Simulation summary

NiBe3 [P21/m]; r²SCAN; mass per unit volume 4.28 g/cm3; formation energy ΔEcp relative to the most competing phases 8 meV atom⁻¹; cohesive energy (E_coh) 4.30 eV per atom; density of states at the Fermi level 0.26 per eV per atom
HgP2 [Pna21, orthorhombic]; r2SCAN+rVV10; shear modulus of elasticity 33 GPa; Young modulus 84 GPa
KCuFe(PO4)2 [P21/c, monoclinic]; r2SCAN+U; heat of formation -2.2 eV per atom
ordered scheelite-type bismuth iron molybdate; r2SCAN+U (remark: without LO-TO splitting); highest Γ-point phonon frequency 899 1/cm
2H-WTe2 [P63/mmc]; HSE; calculated minimum direct band gap 1.36 eV; calculated Eg^SOC 0.97 eV [measured: WTe2 (1T'): band gap = 0.06 eV (monolayer, film, epitaxial, approximate, spin-orbit gap, STS and ARPES)]
KLiBa2Ag2Po3Te3 [Pmmn], no spin; r2SCAN+rVV10; volume 32 Å³/atom
CaMgSn2Te4 [P4mm], temperature: 300, bands: hse06, carriers: holes, doping: 19; strained cells' stresses (r2SCAN+rVV10); longitudinal (P-wave) modulus fed into AMSET 81 GPa
Sr3LaTi4N8 [Pmm2, orthorhombic]; r²SCAN; bulk modulus B 137 GPa